Simulation summary

| Crystal | Case | Method | Remark | Result |
|---|---|---|---|---|
| defect complex of an O vacancy and 2 N substituted for 2 adjoining O in the vicinity of the a-SiO₂–a-InGaZnO₄ interface (structural model 2) | distance from interface 2 into the amorphous InGaZnO₄: 1.3 Å | TASK | one site in one model; a metastable level in HSE06; the glass itself may hold the carrier; a nearby site is lower; a lower state of another sort isn't counted; the defect moves or rebonds away from this site; includes a wider rearrangement of the stack; the same calculation in HSE06 missed its lab check | transition level above valence band of amorphous InGaZnO4 (+3/+2) 1.98 eV |
| interstitial O near the interface of amorphous Al2O3 on amorphous InGaZnO4 | 1.5 Å into the amorphous InGaZnO4 from interface 2, bonded to 1 Al + 1 O at charge 0, bonded to 1 Al + 2 In at charge -2 | HISS | one site in one model; includes a wider rearrangement of the stack; not converged with the cell's size; the same calculation in HSE06 missed its lab check | transition level above valence band of amorphous InGaZnO4 (0/-2) 1.91 eV |
| C_O with added F near the a-HfO₂/a-InGaZnO₄ interface | distance from interface 1 into the amorphous InGaZnO₄: 6.1 Å | r2SCAN | one site in one model; a metastable level in HSE06; includes a wider rearrangement of the stack; the same calculation in HSE06 missed its lab check | transition level above valence band of amorphous InGaZnO4 (+4/+3) 0.05 eV |